Simulation summary

Task: estimate the DFT-PBEsol result for a boron substitutional on aluminum (BAl) (site 3 of 3) in In2Ga2Al3N7 (space group Cm) (1 in every 6 substituted).
Answer: energy of substitution 2.38 eV

Q: What does DFT (r2SCAN) give for Pb substituting for As in Pd7ZnAs2Te2 (space group I4/mmm) (1 in 4)?
A: The energy of substitution is 0.64 eV.

Task: estimate the DFT (r2SCAN) result for a boron substitutional on aluminum (BAl) in Ga3AlN2P2 (space group Amm2) (1 in every 4 substituted).
Answer: energy of substitution 2.46 eV

Task: estimate the BEEF-vdW result for an antimony substitutional on tin (SbSn) in K2SnHfSe4 (space group P2/m) (1 in every 4 substituted) (remark: doubtful: it includes the strain energy of another functional's geometry).
Answer: energy of substitution 0.99 eV

Task: estimate the hybrid DFT (HSE06) result for a tin substitutional on gallium (SnGa) (5-fold site) in La2ZnGa3Al4 (space group P-4m2) (1 in every 12 substituted) (remark: doubtful).
Answer: energy of substitution 0.80 eV

Q: What does r2SCAN+SOC give for a gallium substitutional on arsenic (GaAs) in CaNi2SiAs (space group I4mm) (1 in every 5 substituted)?
A: The energy of substitution is 0.80 eV.

Task: estimate the r2SCAN+D3(BJ)-ATM result for a hafnium substitutional on zirconium (HfZr) (next to 1 B and 5 N) in Zr5BN4 (space group I4/m) (1 in every 15 substituted).
Answer: energy of substitution 0.01 eV

Task: estimate the DFT-PBEsol result for a bismuth substitutional on antimony (BiSb) (next to 2 Au and 3 Se) in AuSb3Se3 (space group P21/m) (1 in every 12 substituted).
Answer: energy of substitution 0.00 eV

Task: estimate the PET-OMat-S (machine-learned potential) result for a mercury substitutional on aluminum (HgAl) (next to 6 Al and 8 Cu) in CoCu3Al4 (space group P4/mmm) (1 in every 16 substituted).
Answer: energy of substitution 0.88 eV

Q: What does SevenNet-l3i5 (machine-learned potential) give for a phosphorus substitutional on selenium (PSe) in Cs2Pt3Se4 (space group Fmmm) (1 in every 16 substituted)?
A: The energy of substitution is 0.06 eV.

Task: estimate the DFT-PBEsol result for an aluminum substitutional on zinc (AlZn) in SrMgZn2F8 (space group Cmmm) (1 in every 8 substituted).
Answer: energy of substitution -2.42 eV

Q: What does hybrid DFT (HSE06) give for Ag substituting for Hg (next to 1 Cl and 1 P) in Hg2PCl2 (space group C2/m) (1 in 12) (remark: doubtful: it includes the strain energy of another functional's geometry)?
A: The energy of substitution is 1.09 eV.

Task: estimate the hybrid DFT (HSE06) result for a sodium substitutional on nickel (NaNi) in Cu3Au-type Ni3Sn (1 in every 24 substituted) (remark: doubtful: it includes the strain energy of another functional's geometry).
Answer: energy of substitution 1.71 eV

Task: estimate the DFT (r2SCAN) result for a titanium substitutional on scandium (TiSc) (site 2 of 2) in Ba3Sc4O9 (space group R-3m) (1 in every 12 substituted).
Answer: energy of substitution 1.66 eV

Task: estimate the r2SCAN+D3(BJ) result for a gallium substitutional on platinum (GaPt) (site 3 of 3) in La2Pt4Al3Si (space group C222) (1 in every 12 substituted) (remark: doubtful: it includes the strain energy of another functional's geometry).
Answer: energy of substitution 1.58 eV

Task: estimate the DFT-PBEsol result for V substituting for La in hexagonal La2O3 (space group P-3m1) (1 in 18).
Answer: energy of substitution 4.18 eV

Task: estimate the hybrid DFT (HSE06) result for a gallium substitutional on cadmium (GaCd) in Cu2CdGeTe4 (space group I-42m) (1 in every 5 substituted) (remark: doubtful: it includes the strain energy of another functional's geometry).
Answer: energy of substitution 0.70 eV

Q: What does r2SCAN+rVV10 give for Au substituting for Ni in Pd2Ni2GeSi (space group P4mm) (1 in 8)?
A: The energy of substitution is 1.83 eV.

Q: What does AM05 give for In substituting for Cd (site 2 of 2) in Mg2Cd3S5 (space group R-3m) (1 in 9) (remark: doubtful: it includes the strain energy of another functional's geometry)?
A: The energy of substitution is 0.20 eV.

Task: estimate the MACE-MPA-0 (machine-learned potential) result for Al substituting for Fe in CaMnFeSi2 (space group I-4m2) (1 in 5).
Answer: energy of substitution 0.11 eV

Task: estimate the SevenNet-0+D3(BJ) (machine-learned potential) result for Te substituting for Al (site 1 of 2) in SrAl4O7 (space group C2/c) (1 in 8).
Answer: energy of substitution 7.38 eV

Task: estimate the DFT-PBEsol result for a bromine substitutional on tellurium (BrTe) (site 4 of 4) in ordered Hg0.25Zn0.75Te (space group R3m) (1 in every 16 substituted).
Answer: energy of substitution 0.57 eV

Q: What does hybrid DFT (HSE06) give for a lead substitutional on bismuth (PbBi) in IrBiS (space group Pca21) (1 in every 8 substituted) (remark: doubtful: it includes the strain energy of another functional's geometry)?
A: The energy of substitution is 0.95 eV.

Task: estimate the DFT-PBEsol result for a sodium substitutional on potassium (NaK) in Rb3KAg2Sb2 (space group Pm) (1 in every 4 substituted).
Answer: energy of substitution 0.27 eV